amorphous In-Ga-Zn-O (In:Ga:Zn = 1:3:6), O atom (bonded to 4 Zn; 3.98 Å from the defect) at interstitial H (charge -1; as a hydroxyl; nearest metals Ga at 2.4 Å, Zn at 2.5 Å, Zn at 2.6 Å, Zn at 2.7 Å and Ga at 2.9 Å) / r2SCAN (remark: not checked against measurements; a learned potential made the glass; metals trap two of the electrons, and in HSE06 such forms are almost never as stable as charge +1; includes a lasting rearrangement of the glass; without the cell's charged background, about 0.2 eV higher per unit of positive charge; with the core hole its sign may differ) / ΔE_B(O 1s, initial state) with respect to the pristine-film O average: -0.19 eV / O 1s BE shift (initial state only, same atom, defective minus pristine): 0.12 eV